Calculated properties

[HSE06] a C vacancy near the interface of Al2O3 on 4H-SiC(0001), 4.0 Å into the 4H-SiC from interface 1, the Si face, (0001), of 4H-SiC against Al2O3, at a site bonded to 4 Si (remark: one site in one model): net spin magnetic moment in charge state -1 = 1 μ_B, nearest Si–Si spacing across the vacancy for q = -1 = 2.50 Å, max. Hirshfeld spin per atom (Si, q = -1) = 0.21 μ_B
[rev-vdW-DF2 on r²SCAN+rVV10 geometries] La₂Si₂O₇ (amorphous), reaction Si-O + HBr → Si-Br + H-O of one molecule with one Si-O bond, for one 1.61 Å Si–O bond chosen for a low-energy transition state, attacked Si bonded to 4 O, leaving O bonded to 1 Si and 2 La at 97° and 113° to that bond (remark: the same calculation in r2SCAN+rVV10 missed its lab check on reaction energies; a learned potential made the glass; other bonds change too; the search is unsure in glasses with a metal; the molecule splits at another bond first; the attacked bond doesn't fully break): energy change on reaction, starting from the free gas and the gas-free glass (negative when favoured) = 0.40 eV
[r²SCAN+rVV10//rev-vdW-DF2] reaction Ir(C2H4)2(Cp)* → Ir(C2H4)(Cp)* + C2H4* on Ir(211) precovered with 7.7 CO per nm², periodic surface cell of 1.82 square nanometres (remark: the same calculation in rev-vdW-DF2 missed its lab check on clean surfaces' barriers): reaction barrier measured from the adsorbed reactant = 0.09 eV
[CCSD(T)//ωB97X-D3(BJ)] vapor-phase ligand metathesis of HfH₂Cl₂ with SiH₄ giving HfH₃Cl and SiH₃Cl (remark: not checked against measurements): heat of reaction ΔH at 298 K = 137.6 kJ mol⁻¹
[HSE06] ferroelectric orthorhombic hafnium dioxide, defect pair of a native O interstitial and substitutional Ti on the Hf site (Oᵢ–Ti_Hf), charge +1, spin 1/2, about C1 symmetry, nucleus: O with 1 O at 1.31 Å, 1 Ti at 2.05 Å and 1 Hf at 2.25 Å, part of the defect, 1.31 Å from the atom with the most spin (remark: this charge is never the stable one; the electron may be partly the host's own): isotropic part of the ¹⁷O hyperfine tensor = -34.8 MHz, anisotropic part b of the ¹⁷O hyperfine interaction (A∥ = a_iso + 2b) = -69.4 MHz, ¹⁷O quadrupole coupling constant = -13.6 MHz, asymmetry of the EFG tensor = 0.61, N↑ − N↓ in the atom's Voronoi cell = 0.384 electrons, l = 0 projected spin population in the atom's PAW sphere = 0.006 electrons
[HSE06 on r²SCAN geometries] amorphous phase of In-Ga-Zn-O with 4:1:1 cation stoichiometry, metal atom (of those within 4 Å) whose 1s level changes most at interstitial H (charge +1) (remark: such values missed their lab check, which had only other elements; a learned potential made the glass; some sites aren't minima in HSE06; some sites include a lasting rearrangement of the glass): absolute value of C_Q(¹¹⁵In), averaged over 22 In-occupied sites = 224 MHz, lowest absolute value of C_Q(¹¹⁵In) across 22 sites occupied by indium = 83 MHz, maximum magnitude of the ¹¹⁵In quadrupolar coupling constant C_Q over 22 In sites = 365 MHz, ¹¹⁵In C_Q magnitude std. dev. (1σ, 22 In sites) = 75 MHz, mean magnitude of the ¹¹⁵In quadrupolar coupling constant C_Q over the 10 sites coordinated by 5 O = 260 MHz, mean magnitude of the ¹¹⁵In quadrupolar coupling constant C_Q over the 12 sites coordinated by 6 O = 195 MHz
[PBEsol] SiO₂(101) (α-cristobalite, 4.9 single silanols/nm²), band of the antisymmetric C-H stretch of CH2 bonded to C and O (one mode per cell) at the reacting site after the step O-H* + SiMe3(OEt) → O-SiMe2(OEt)* + CH4, slab model with a cell area of 1.6 nm² (remark: the product may have lower forms): mean bond length ⟨r⟩ of the stretching bonds = 1.107 Å
[LAK on r²SCAN geometries] SiGe (space group F-43m) doped with 7.3×10²⁰ cm⁻³ V occupying 3.12% of the Ge sublattice, ordered-alloy model without spin-orbit coupling, periodic arrangement of neutral dopant atoms, undoped bulk r2SCAN cell dimensions (remark: not checked against measurements): mean position of the majority-spin V d resonance in the conduction band with respect to the valence band top = 1.49 eV, majority-spin conduction-band V d level, bottom relative to E_VBM = 1.20 eV, upper band edge of the majority-channel V d states in the conduction band relative to the VBM = 1.82 eV, electron filling of the spin-majority V d-derived level in the conduction band = 0.0 %, fraction on V of the V d level in the majority-spin conduction band = 50 %
[HSE06] S3 Se1 Zn4 (P4̄3m), substitutional As on the Zn site (AsZn), alloy with ordered site occupancies: nearest-neighbor As-S distance (charge state +3) = 2.21 Å, displacement of As from the lattice site in charge state +3 = 0.05 Å, nearest-neighbor As-S distance (charge state +2) = 2.36 Å, displacement of As from the lattice site in charge state +2 = 0.01 Å, nearest-neighbor As-S distance (charge state +1) = 2.48 Å, displacement of As from the lattice site in charge state +1 = 0.13 Å
[ωB97X-D3(BJ)] the reactant complex of the gas-phase protolysis MoH(CH3O)Cp2 + CH3OH → Mo(CH3O)2Cp2 + H2, singlet: interatomic distance R(Mo-H) for the bond cleaved during the reaction = 1.66 Å, Mayer bond order (MBO) of the Mo–H bond cleaved during the reaction = 0.82, interatomic distance R(H-O) for the bond cleaved during the reaction = 0.99 Å, Mayer bond order (MBO) of the H–O bond cleaved during the reaction = 0.92, Mo–O separation for the bond created by the reaction = 3.87 Å, Mayer bond order of the Mo–O bond formed in the reaction = 0.00
[LAK on r²SCAN geometries] amorphous Ga-Zn oxide (Ga:Zn = 1:1), Zn atom (bonded to 4 O at 1.85 to 2.41 Å), defect-free, quenched sample 8 (remark: such values missed their lab check; a learned potential made the glass): ⁶⁷Zn quadrupolar coupling constant C_Q = 41.9 MHz
[LAK on r²SCAN geometries] amorphous Ga-Zn mixed oxide with a molar Ga-to-Zn ratio of 5:1, O atom (bonded to 3 Ga; 3.72 Å from the defect) at interstitial H (charge -1; as a hydroxyl; nearest metals Ga at 2.4 Å, Ga at 2.5 Å, Ga at 2.5 Å, Ga at 2.6 Å and Zn at 2.6 Å) (remark: such values missed their lab check; a learned potential made the glass; metals trap two of the electrons; includes a lasting rearrangement of the glass): nuclear quadrupole coupling constant C_Q of ¹⁷O = 5.41 MHz
[PBE0-D3(BJ)//ωB97X-D3(BJ)] gaseous BCl2(hfac), name: dichloro(hexafluoroacetylacetonato)borane (remark: not checked against measurements): vertical ionization energy = 10.50 eV, adiabatic ionisation potential (AIP) = 9.88 eV, vertical electron affinity = 2.51 eV, adiabatic electron affinity (EA_a) = 3.06 eV, anion vertical electron detachment energy (VEDE) = 3.56 eV
[PBEsol ΔSCF on HSE06 geometries] SiO₂ film on (112̄0)-oriented 4H-SiC, Si atom (bonded to 1 O at 1.83 Å and 3 C at 1.85 to 1.86 Å; 1.9 Å from the defect's centre; 2.3 Å into the 4H-SiC from the interface) at a C vacancy (charge +1; spin moment 1 μB; 2.2 Å into the 4H-SiC from the interface) in a stack (remark: atoms' shifts narrowly missed their lab check; one small model of the interface; the mean of any spin-split line; atoms move off their sites; the frozen core made Si's shifts 12% too large in test molecules): Si 2p core-level shift relative to the same atom in the defect-free structure = 1.37 eV
[LAK on r²SCAN geometries] amorphous phase of In-Ga-Zn-O with 2:1:3 cation stoichiometry, O atom (bonded to 1 In and 2 Zn; 2.78 Å from the defect) at interstitial H (charge -1; as H on metal; nearest metals In at 1.8 Å, Zn at 2.4 Å, Zn at 2.5 Å, In at 2.8 Å and Zn at 3.0 Å) (remark: such values missed their lab check; a learned potential made the glass; usually not the lowest form at this charge): nuclear quadrupole coupling constant C_Q of ¹⁷O = 5.13 MHz
[r2SCAN] HfZrO4 (Pc), N on O's site next to Si on Hf's site, polar orthorhombic phase, Hf and Zr in alternate (001) planes, charge +3, at a 3-fold site of O, C1 symmetry, local vibrational mode: the 2nd highest of 2 (remark: its lab check passed, but had no case like this): isotopic shift Δν in the harmonic approximation (³⁰Si relative to ²⁸Si at the Si atom of the defect) = -9.1 cm-1, Δω_harm (¹⁶O → ¹⁸O at an O site 1.69 Å from the defect Si) = -16.4 cm-1
[r²SCAN ΔSCF on HSE06 geometries] orthorhombic Hf0.5Zr0.5O2(100) on amorphous SiO2, O atom (bonded to 2 Si at 1.60 to 1.67 Å with an angle of 119°; 4.6 Å from the defect's centre; 1.8 Å into the amorphous SiO2 from the interface) at an O vacancy with 2 La in place of Hf and Zr beside it (charge 0; 0.8 Å into the orthorhombic Hf0.5Zr0.5O2 from the interface) in a stack (remark: atoms' shifts narrowly missed their lab check; one small model of the interface; the alloy is an ordered stand-in; includes a wider rearrangement of the stack; atoms move off their sites): O 1s core-level shift relative to the same atom in the defect-free structure = 2.36 eV
[r²SCAN+rVV10] LiF(100) surface, ligand transfer F* + SiBr(CH3)3 → Br* + SiF(CH3)3, which hands Br to a top Li atom (originally bonded to 5 F), in-plane supercell area: 1.18 nm2 (remark: this method missed its lab check on barriers; the product has a lower form): overall energy barrier, desorption included (largest energy rise from any state to any later state) = 1.75 eV
[TASK on r²SCAN geometries] Zn2SnO4 (P4122) with Ge on 6.25% of the Zn sites (1.5×10²¹ cm⁻³), periodic array of neutral dopants, site beside 4 O, at the undoped r2SCAN lattice, site symmetry 2, no spin-orbit coupling (remark: not checked against measurements; another form is close in energy, and other methods may prefer it; one dopant per cell can't show mixed charge states): host-band free-carrier count per dopant = 0.00
[HSE06] beta-gallia (C2/m), defect pair of substitutional N on the O site and substitutional Fe on the Ga site (NO–FeGa), charge +1, spin 5/2, on the Ga site with 6 O at a mean 2.00 Å and the O site with 3 Ga at a mean 1.87 Å, about Cs symmetry, nucleus: Ga with 6 O at 1.93 to 2.07 Å, 3.07 Å from the atom with the most spin, mean of 2 alike (remark: the isotropic part lacks core polarization): ⁶⁹Ga A-tensor eigenvalue of least magnitude = 2.70 MHz, middle principal value of A(⁶⁹Ga) by magnitude = 2.98 MHz, largest-magnitude principal value of the ⁶⁹Ga hyperfine tensor = 4.98 MHz
[HSE06] wurtzite AlN (P63mc), Si on Al's site next to a vacancy of Al, net spin 2 μB at charge +2 and 3 μB at charge +1, in a metastable form at charge +2 (remark: may be a broken-symmetry spin state; the spin is unsure; the pair isn't bound at some charges; the carrier changes its orbital on the way; such barriers missed their lab check, and real ones can be far lower): classical thermal barrier for hole capture from the 1D configuration-coordinate model, starting charge state +1 = 0.09 eV, Marcus barrier for hole capture in charge state +1 = 0.08 eV
[ωB97M-V/SMD//B3LYP-D4] the aqueous cleavage of the Hf-O bond of Hf(OH)3-OHf(OH)3 (a cluster model of HfO2) by H3PO4, 6 further explicit waters, etchant at 1 mol/L, a path on which the metal first binds the new group (remark: this method missed its lab check; includes the metal's uptake of water; the metal may hold too few waters; forms with a further bridge, which can be much lower, were left out): electronic energy of the reactant complex relative to the isolated reactants = -248.6 kJ mol⁻¹, ΔE‡_el (separated reactants → TS1, Hf-O bond formation) = -229.0 kJ mol⁻¹, Eel(intermediate) − Eel(separated reactants) with the bond intact and a new non-H2O ligand on the metal = -269.7 kJ mol⁻¹, electronic energy ΔE of the product complex referenced to the free reactants = -252.9 kJ mol⁻¹
[HSE06] cubic BAs, copper substituting for boron, in its lowest form at each charge (remark: not checked against measurements): formation enthalpy change ΔHf of the defect (q = -2, EF = E_VBM) at -1.5% hydrostatic volumetric strain = 159 meV, formation enthalpy change ΔHf of the defect (q = -2, EF = E_VBM) at +1.5% hydrostatic volumetric strain = -157 meV, change in defect formation energy at -2% biaxial strain in the (001) plane, most favorable orientation, charge state -2, Fermi level at the VBM = 94 meV, change in defect formation energy at +2% biaxial strain in the (001) plane, most favorable orientation, charge state -2, Fermi level at the VBM = -715 meV, change in defect formation energy at -1% strain under uniaxial stress along [110] for charge state -2, most favorable orientation, Fermi level at the VBM = -64 meV, change in defect formation energy at +1% strain under uniaxial stress along [110] for charge state -2, most favorable orientation, Fermi level at the VBM = -176 meV
[rev-vdW-DF2] elementary step CH₃OH* ⟶ CH₂OH* + H* on a Ru(0001) surface precovered with hexafluoroacetylacetonate at 1.3 nm⁻², 1.59 nm² cell, hfac: hexafluoroacetylacetonate (remark: this method missed its lab check on clean surfaces' barriers; the clean surface's cell may differ in width): ΔEa,app (covered − clean), with gas-phase reference states = -0.34 eV
[HSE06] rhombohedral LaAlO3 (R-3c), Hf on Al's site next to a vacancy of O, in its lowest form at each charge (remark: rough, as the host's stress is far from linear; not checked against measurements): relaxation volume of the defect with charge 0 = 12.7 Å3
[LDA] AbbA–CbbC-stacked antiparallel homobilayer of GaSe-type InTe, atomic planes listed from the bottom, A/B/C for anions and a/b/c for cations (remark: not checked against measurements): E_VBM − E_vac (top side) = -5.111 eV, E_CBM w.r.t. the vacuum above the top surface = -4.166 eV
[PBEsol on HSE06 geometries] diamond cubic silicon (Fd3̄m), defect pair of interstitial F and a substitutional Te atom (Fᵢ–Te_Si), charge 0, spin 1/2, about C3v symmetry, nucleus: Te with 4 Si at 2.61 to 2.90 Å, part of the defect, 2.61 Å from the atom with the most spin (remark: the cell is far too small for this state; sensitive to the k-mesh; the isotropic part lacks core polarization; in a test radical the isotropic part was over 25% off the all-electron value): ¹²⁵Te isotropic hyperfine coupling constant A_iso = -1309 MHz, anisotropic ¹²⁵Te hyperfine constant b (A∥ = a + 2b) = -25.9 MHz
[ωB97M-V/SMD//B3LYP-D4] third transition state in the aqueous cleavage of the Sn-O bond of Sn(OH)3-OSn(OH)2CH3 (a cluster model of a tin-oxo resist) by HF2⁻, 3 further explicit waters, etchant at 1 mol/L, a path on which the metal first binds the new group; at this point: Sn-O breaks: Wiberg bond index (WBI) for the Sn-O bond to the departing group = 0.06, IAO charge on the central Sn atom = 2.00 e, charge of the departing O atom in the intrinsic atomic orbital basis = -0.89 e
[r²SCAN-D4/SMD//B3LYP-D4 with no outer waters] aqueous conversion of [WO2(C7H4O3)(OH)(H2O)]⁻ (distorted octahedral, singlet, ligand bound by 1 carboxyl O and 1 phenolic O) to [WO2(C7H4O3)(OH)]⁻ (trigonal bipyramidal, singlet, ligand bound by 1 carboxyl O and 1 phenolic O), balanced by liquid water; ligand, in any protonation state: salicylate (remark: not checked against measurements): ΔG° at 25 °C = 3.6 kJ mol⁻¹
[r²SCAN+rVV10//rev-vdW-DF2] solid Lu(C10H10F7O2)3(phen) (C10H10F7O2 has SMILES CC(C)(C)C(=O)C=C([O-])C(F)(F)C(F)(F)C(F)(F)F), hypothetical P21/c molecular crystal with 4 formula units in the primitive cell, packing taken from the Dy analog (remark: the same calculation in rev-vdW-DF2 missed its lab check on differences between like compounds): electronic sublimation energy (no vibrational corrections) = 219.4 kJ mol⁻¹, approximate solid-to-gas enthalpy change at 298 K (static energy change − 2RT) = 214.4 kJ mol⁻¹
[RPBE on rescaled r²SCAN geometries] Al3 Ru2 (I4/mmm), freestanding 2.14-nm-thick (001)-oriented thin film, atomic layers: 15, termination: Al on Ru (both surfaces), as-cut outer layer spacing: 1.26 Å (remark: this method missed its lab check on elements' work functions): work function Φ = 3.23 eV
[r²SCAN with half a core hole] amorphous phase of In-Ga-Zn-O with 3:2:1 cation stoichiometry, O atom (of a hydroxyl; neighbours Ga at 1.87 Å (which has 4 O), In at 2.07 Å (6 O); H at 1.019 Å; 1.02 Å from the defect) at interstitial H (charge +1; as a hydroxyl; nearest metals Ga at 2.4 Å, In at 2.6 Å, In at 2.9 Å, In at 2.9 Å and In at 3.1 Å), convolved with a 1 eV broadening function, energies calibrated on the observed peak of ZnO (remark: not checked against measurements; a learned potential made the glass; includes a lasting rearrangement of the glass): peak absorption cross section at the oxygen K edge (1st peak out of 3) = 0.68 Mb, O K-edge XAS intensity at the top of peak 2 of 3 (as a cross section) = 0.90 Mb, O K-edge NEXAFS cross section at the 3rd of 3 maxima = 1.58 Mb